Compound, Symmetry, Theory, Formation energy per atom [eV atom⁻¹]
ZrTi2, "P6/mmm, hexagonal", DFT-r2SCAN, 0.03
Sc2GeS5, P-1, DFT-r2SCAN, -1.46
TaS, "P-6m2, hexagonal", vdW-DF3-opt2, -0.80
YMg2Si2, P4/mmm, DFT-r2SCAN, -0.43